{"compound": "free-standing (101) slab of tetragonal (P42/nmc) Hf0.5Zr0.5O2 with 5 cation layers", "system": "indexed with a = 3.6 Å, b = 3.6 Å, c = 5.2 Å, alternating Hf/Zr layers, coverage of 2 H2O per 45 Å² surface cell on each side", "method": "r²SCAN+rVV10", "remark": "not checked against measurements; it may have no barrier to the lower form; only metastable", "surface stress f along the 7.16 Å cell axis (f > 0 for tension) [N/m]": 2.79, "τ⊥ (surface stress normal to the 7.16 Å cell edge, tension positive) [N/m]": 3.58, "shear surface stress abs(f12) (axis 1 along the 7.16 Å lattice vector) [N/m]": 0.26}